DFT results

We ran transition-state theory on RPBE//r2SCAN+rVV10 on the etch step CH3Cl(g) → CH3 (on 1 O) + Cl (on 2 Zr) (CH3Cl breaking its C-Cl bond) on m-ZrO2(001), clean surface (in-plane supercell area: 1.07 nm2) (remark: not checked against measurements; the surface is metastable, as it has a lower form) and found that its log10 r (r in s⁻¹ per free site) from the gas phase at 1 Torr, 250 °C is -15.6 and its log10 r (r in s⁻¹ per free site) from the gas phase at 1 Torr, 600 °C is -8.3.
When a complex of a hafnium atom occupying an aluminum lattice site and an aluminum monovacancy in rhombohedral lanthanum aluminum oxide in R-3c (charge -2, atom: O with 1 Hf at 1.96 Å and 4 La at 2.36 to 2.96 Å, 1.9 Å from the defect) is calculated with PBEsol ΔSCF on r2SCAN geometries (remark: such values missed their lab check), the EB(O 1s) − EB(O 1s, perfect crystal) is -0.78 eV.
We ran HISS on C_O point defect close to the interface of amorphous HfO2 on amorphous InGaZn4O7 (at a depth of 0.2 Å in amorphous HfO2 from interface 1) (remark: one site in one model; one charge is only metastable; includes a wider rearrangement of the stack; the same calculation in HSE06 missed its lab check) and found that its defect level (+4/+3) above EV of a-InGaZn4O7 is 4.63 eV, its defect level (+4/0) above EV of a-InGaZn4O7 is 3.79 eV, its defect level (+2/+1) above EV of a-InGaZn4O7 is 4.09 eV, its defect level (0/-1) above EV of a-InGaZn4O7 is 4.67 eV and its defect level (0/-2) above EV of a-InGaZn4O7 is 3.86 eV.
When a complex of a nitrogen atom occupying an oxygen lattice site and a zinc atom occupying an aluminum lattice site in α-aluminium oxide in R-3c (charge -1, spin 1/2, about C1 symmetry, nucleus: Al with 1 N at 1.86 Å and 5 O at 1.86 to 2.01 Å, 1.86 Å from the atom with the most spin) is calculated with r2SCAN on HSE06 geometries (remark: the isotropic part lacks core polarization), the ²⁷Al Fermi contact coupling A_iso is -33.0 MHz and the ²⁷Al anisotropic hyperfine constant b (A∥ = a + 2b) is 0.73 MHz.
We ran r2SCAN with a full core hole on an O atom (neighbours Ga at 1.82 Å (which has 4 O), Ga at 1.94 Å (5 O), Ga at 1.98 Å (6 O); 2.28 Å from the defect) at an O vacancy (charge +2; the missing O was bonded to 3 Ga; nearest metals Ga at 2.1 Å, Ga at 2.1 Å, Ga at 2.2 Å, Ga at 3.1 Å and Ga at 3.1 Å) in glassy Ga2O3 (1 eV line broadening, absolute energy scale set by the measured peak of ZnO) (remark: not checked against measurements; a learned potential made the glass) and found that its X-ray absorption cross-section σ at O K-edge peak 1 of 3 is 1.11 Mb, its maximum cross-section σ_max of O K-edge absorption peak 2 of 3 is 0.88 Mb and its O K-edge XANES intensity at the top of peak 3 of 3 (as a cross section) is 0.70 Mb.
When a titanium monovacancy in rutile (titanium(IV) oxide) (total spin moment of 1 μB in the -3 charge state and 0 μB in the -4 charge state) is calculated with DFT-HSE06 (remark: one charge is never the lowest (negative U); an unsure charge correction; depends on the cell's size; the host also self-traps holes; such energies were too low in their lab check), the vertical optical ionization energy, hole to the valence band, initial charge state -3 is 1.91 eV.
When a complex of a nitrogen atom occupying an oxygen lattice site and copper at an interstitial site in m-hafnium dioxide (charge -1, spin 1/2, on the O site with 4 Hf at a mean 2.20 Å, about C1 symmetry, nucleus: Cu with 3 O at 1.97 to 2.24 Å, 1 N at 2.11 Å and 6 Hf at 2.63 to 2.82 Å, part of the defect and with the most spin) is calculated with DFT-HSE06 (remark: this charge is never the stable one), the net unpaired spin inside the atomic Voronoi polyhedron is 0.262 electrons, the Ns↑ − Ns↓ in the atom's PAW sphere is 0.062 electrons, the integrated p spin density inside the atomic PAW sphere is 0.037 electrons and the d-projected spin magnetization within the atom's PAW sphere is 0.007 electrons.
We ran r2SCAN+rVV10 on rev-vdW-DF2 geometries on an ordered monolayer of the phosphonic acid C11H26NO3P (R-PO(OH)2 → RPO3H* + ½ H2, R = 11-aminoundecyl) on bare Rh(111) (remark: this kind of calculation missed its lab check) and found that its surface density that minimises the energy per adsorbed molecule (3.22, 4.02 and 4.6 compared) is 4.02 molecules/nm².
We ran LAK with a full core hole on r2SCAN geometries on an O atom (neighbours Ga at 1.85 Å (which has 4 O), In at 2.01 Å (5 O), In at 2.09 Å (5 O)) in amorphous In-Ga-Zn oxide (In:Ga:Zn = 1:2:1) (defect-free, quenched sample 5, 1 eV broadening, energy scale calibrated to ZnO's measured peak) (remark: not checked against measurements; a learned potential made the glass) and found that its X-ray absorption cross-section σ at O K-edge peak 1 of 3 is 0.91 Mb, its maximum cross-section σ_max of O K-edge absorption peak 2 of 3 is 0.84 Mb and its O K-edge XANES intensity at the top of peak 3 of 3 (as a cross section) is 0.42 Mb.
We ran PBEsol ΔSCF on r2SCAN+rVV10 geometries on a surface O atom (bonded to H and La, and to Ta of the adsorbate; donating an H bond to O; 0.3 Å above the adsorbate-free surface's top heavy atom) beside the adsorbed product of the step O-Ta(NMe2)4* + H2O → O-Ta(NMe2)3(OH)* + HNMe2 (earlier: Ta(NMe2)5 binds at O-H and loses NMe2 as HNMe2) on La2O3(0001) (hexagonal, hydroxylated, 10.0 OH/nm²) (adsorbate coverage of 0.83 per nm²) (remark: its lab check passed, but had no case like this; one of several forms of this termination; the surface is metastable, as it has a lower form; the product may have lower forms; a little less sure, as it converged slowly) and found that its O 1s binding energy (referenced to the vacuum level of the adsorbate-free surface, calibrated to one measured line) is 534.31 eV.
We ran HSE06//r2SCAN+rVV10 on initially bare GaAs(110), after adsorbing 3.0 F per nm² (1.35 nm² cell) (remark: a rebuilt layer, which a real surface needn't reach; r2SCAN+rVV10 missed its lab check on level shifts) and found that its HOMO level of the slab's upper half relative to vacuum is -6.32 eV and its CBM of the slab's upper half vs. vacuum is -4.53 eV.
When the reaction Zr(C2H5)I3* + H* → ZrI3* + C2H6* on Al-terminated D023-ZrAl3(110) is calculated with r2SCAN+rVV10//rev-vdW-DF2 (remark: the same calculation in rev-vdW-DF2 missed its lab check), the activation barrier from reactants adsorbed at infinite separation is 0.78 eV.
We ran LDA on r2SCAN+rVV10 geometries on a wurtzite-phase Al0.67Sc0.33N(0001) layer between two molybdenum (110) contacts held at the same potential (8 cation planes thick, ordered alloy with zigzag chains of the rarer cation, bcc Mo strained to fit the film, abrupt single-domain model, polarized from bottom to top, with one N vacancy in the layer of cation plane 4 from the bottom, one per 83 Å², neutral cell) (remark: not checked against measurements) and found that its energy of vacancy formation (uncorrected, N2 reservoir at 0 K) is 4.76 eV.
We ran DFT-r2SCAN on an O atom (bonded to 2 In and 1 Zn; to 2 In and 2 Zn without the defect; 3.86 Å from the defect) at an O vacancy (charge +2; the missing O was bonded to 2 In and 1 Zn; nearest metals In at 2.1 Å, Zn at 2.2 Å, In at 2.3 Å, Zn at 2.6 Å and Zn at 3.2 Å) in amorphous In-Zn oxide (In:Zn = 1:2) (remark: such values missed their lab check; a learned potential made the glass) and found that its ¹⁷O quadrupolar coupling constant C_Q is 4.24 MHz and its quadrupolar asymmetry is 0.26.
We ran r2SCAN + one-dimensional multiphonon theory with HSE06 coupling on a complex of a boron atom occupying a silicon lattice site and an oxygen atom occupying a nitrogen lattice site in β-trisilicon tetranitride in P63/m (3-fold Si-coordinated N site, mean distance 1.73 Å, total magnetic moment 0 μB for q = 0 and 1 μB for q = -1) (remark: one charge is never the lowest (negative U); such values missed their lab check badly, and real capture can be far faster) and found that its σn(T = 300 K) for direct multiphonon capture of an electron at a defect of charge 0 is 2.7e-17 cm².
We ran B3LYP-D4/C-PCM on the second TS in the Ge-O bond-breaking reaction of the GeO2 model cluster Ge(OGeH3)(OH)2-OGeH3 with HF2⁻(aq) (3 further explicit waters, etchant at 1 mol/L, associative path; at this point: H transfer) and found that its Ge(central)–O(leaving) bond length is 1.910 Å and its imaginary frequency magnitude is 421 cm^-1.